Calculated properties

CaPtP [P213], (110) surface, 8.7 Å film; TASK; calculated electronic band gap: 0.00 eV